DFT results

The N–Ti complex (N<sub>O</sub>–Ti<sub>Mg</sub>) in rock-salt magnesia (charge +2, spin 1/2, about C2v symmetry, nucleus: Mg with 5 O at 2.06 to 2.10 Å and 1 N at 2.25 Å, 2.25 Å from the atom with the most spin) was studied in HSE06 (remark: the isotropic part lacks core polarization), where its isotropic hyperfine constant a(²⁵Mg) equals 1.82 MHz and its b(²⁵Mg) = (A∥ − a)/2 equals -0.18 MHz.